Computed values

r²SCAN with semicore states predicts that an O atom (bonded to 1 In and 2 Ga at 1.84 to 2.17 Å) in amorphous In-Ga mixed oxide with a molar In-to-Ga ratio of 1:2 (melt-quench model no. 6, without defects) (remark: such values missed their lab check; a learned potential made the glass) has a ¹⁷O NMR quadrupolar coupling parameter C_Q of -5.44 MHz.
DFT (PBEsol) predicts that polar orthorhombic (Pca21) Hf0.5Zr0.5O2 with Si on 3.12% of the cation sites and Ce on 3.12% of the cation sites (stress-free, one quasi-random Hf15Zr15SiCeO64 cell) (remark: not checked against measurements) has a K$_{VRH}$ of 208 GPa and a shear modulus G (VRH) of 102 GPa.
LAK on r²SCAN geometries predicts that an O atom (bonded to 4 Zn; 3.28 Å from the defect) at an O vacancy holding one H (charge +1; as H on metal; the missing O was bonded to 1 Ga and 3 Zn; nearest metals Ga at 1.9 Å, Zn at 2.1 Å, Zn at 2.7 Å, Ga at 2.8 Å and Zn at 3.1 Å) in amorphous Ga-Zn mixed oxide with a molar Ga-to-Zn ratio of 1:1 (remark: such values missed their lab check; a learned potential made the glass) has a ¹⁷O NMR quadrupolar coupling parameter C_Q of -1.99 MHz.
r²SCAN ΔSCF on r²SCAN+rVV10 geometries predicts that a C atom (in C8H20N2Si; bonded to 3 H and C; one of 4 alike) of reacted SiH2(NEt2)2 (split into C8H20N2Si (on Ir) and 2 × H (on Ir)) on clean Ir(111) (adsorbate coverage of 0.63 per nm²) (remark: its lab check passed, but had no case like this; other products may be lower; a charge-transfer final state, so the main line may lie higher) has a C 1s BE (vs. E$_{F}$, one-point calibration to experiment) of 284.80 eV.
hybrid DFT (HSE06) gives Ge at the Zr position complexed with N at the O position in monoclinic zirconium dioxide (ground-state configuration in each charge state) (remark: its two charges lie on unlike sites or axes; it may have changed its form; not checked against measurements) a CTL (+1/-1) referenced to the valence band edge, -2% in-plane biaxial strain on (001) of 2.233 eV.
rev-vdW-DF2//r²SCAN+rVV10 predicts that the reaction Zr* + DME(g) → Zr(DME)* (DME = 1,2-dimethoxyethane) at the added Zr atom (originally bonded to 6 F) on β-ZrF$_{4}$(100) plus one ZrF$_{4}$ formula unit (in-plane supercell area: 1.54 nm2) (remark: not checked against measurements) has a reaction energy of the ligand uptake step of -1.93 eV.
ωB97X-D3(BJ) predicts that the product complex of the gas-phase abstraction MoHCp(CO)3 + O → MoCp(CO)3 + OH (triplet) has a scissile Mo–H bond distance of 2.60 Å, a bond order (Mayer) of the Mo–H bond broken on going from reactants to products of 0.04, an oxygen–hydrogen distance for the bond that the reaction forms of 0.96 Å and a Mayer bond order of the new O–H bond made by the reaction of 0.96.
r²SCAN + transition-state theory with a kT/h prefactor predicts that V_O near the GeO$_{2}$/Ge(001) interface, model 2 (1.5 Å into the Ge from interface 1, total charge +1, reaction: Ge-H-Ge → Ge-Ge + H on a nearby anion) (remark: one path at one site in one model; not checked against measurements) has a log10(k$_{forward}$ [s⁻¹]), ZPE included, at 125 °C of 3.1 and a log10(k$_{forward}$ [s⁻¹]), ZPE included, at 400 °C of 7.4.
PBE0-D3(BJ)/SMD//B3LYP-D4 with 12 explicit outer waters predicts that the dissociation of aqueous [Ru(C$_{2}$O$_{4}$)(H$_{2}$O)$_{4}$] into H⁺ and [Ru(C$_{2}$O$_{4}$)(OH)(H$_{2}$O)$_{3}$]⁻ (ligand, in any protonation state: oxalate) (remark: the same calculation in ωB97M-V/SMD missed its lab check; the method's mean absolute error on like measurements is 2.2 log units) has a pK_a at 25 °C of 8.4.
HSE06 + one-dimensional multiphonon theory predicts that B at the Ga position complexed with Ca at the Ga position in hexagonal gallium(III) nitride (total magnetization (μB): 2 for q = +1, 1 for q = 0) (remark: the same atoms are lower as another defect; from an extrapolated curve; such values missed their lab check badly, and real capture can be far faster) has a hole capture cross-section σ$_{p}$ at 300 K via direct multiphonon emission, defect charge q = 0 before capture of 4.7e-16 cm², a hole capture cross-section σ$_{p}$ at 150 K via direct multiphonon emission, defect charge q = 0 before capture of 8.7e-17 cm², a hole capture cross-section σ$_{p}$ at 450 K via direct multiphonon emission, defect charge q = 0 before capture of 9.7e-16 cm², a hole trapping coefficient at 300 K via direct multiphonon emission, trap charge state 0 prior to capture of 4.7e-09 cm³/s and an apparent activation energy E$_{σ}$ for hole capture at charge 0, from the cross-section near 300 K of 0.05 eV.
r²SCAN+rVV10 predicts that a free-standing wurtzite (P6_3mc) ZnO(0001) slab with 6 cation layers (2×2 in-plane supercell, A = 36 Å², 4 NH$_{2}$⁻ added to the positive termination and an equal number of H⁺ to the negative one) (remark: not checked against measurements; rough) has an E(triplet) − E(singlet) of 2.4 eV.
HSE06 on r²SCAN geometries predicts that an O atom (bonded to 3 In and 1 Zn; 3.94 Å from the defect) at interstitial H (charge -1; as H on metal; nearest metals Zn at 1.7 Å, Zn at 1.8 Å, Zn at 2.8 Å, Zn at 3.1 Å and In at 3.5 Å) in amorphous In-Zn mixed oxide with a molar In-to-Zn ratio of 1:1 (remark: such values missed their lab check; a learned potential made the glass; usually not the lowest form at this charge) has a ¹⁷O NMR quadrupolar coupling parameter C_Q of 2.64 MHz.
RPBE predicts that W (Pm-3n) (A15 structure, in tension along [111], other stresses relaxed) (remark: the same calculation in r2SCAN missed its lab check; the functionals may not fail in the same way) has an ideal tensile strength (first maximum of the true stress) of 28.5 GPa.
hybrid DFT (HSE06) predicts that an O vacancy holding one H (charge 0; as H on metal; the missing O was bonded to 3 In; nearest metals In at 2.1 Å, In at 2.1 Å, In at 2.2 Å, In at 3.1 Å and Zn at 3.5 Å) in amorphous In-Zn mixed oxide with a molar In-to-Zn ratio of 5:1 (remark: not checked against measurements; a learned potential made the glass; the structure isn't a minimum in HSE06; a separate and much higher structure than the next lower charge's; it may ionize in a larger cell) has an excess energy over the mean of the next higher and next lower charge states (positive means never the ground state) of 2.51 eV.
HSE06 on r²SCAN geometries gives Si-site Mo at a full 60° dislocation in silicon (Si) (Fd$\bar{3}$m) (Burgers vector 1/2⟨110⟩, line along ⟨110⟩, glide plane (111), core structure: glide set, with a 5/7 ring and its core atoms paired along the line, one defect per 15.4 Å of line) (remark: the same calculation in r2SCAN missed its lab check) a defect–dislocation binding energy at E$_{F}$ = E$_{V}$ + 0.23 eV, positive for attraction of 1.32 eV and a defect–dislocation binding energy at E$_{F}$ = E$_{V}$ + 0.73 eV, positive for attraction of 1.04 eV.
B3LYP-D4/C-PCM gives the second intermediate in the aqueous cleavage of the Si-O bond of Si(CF3)(OH)2-OSiH3 (a cluster model of a low-k film or a silane's monolayer) by HF with H3O⁺ (3 further explicit waters, etchant at 1 mol/L, its parts already together, associative path; at this point: adduct) a distance between the central Si and the leaving O of 1.855 Å, a Si–F distance to the incoming group of 1.683 Å and an angle between the newly formed bond and the leaving-group bond of 179 °.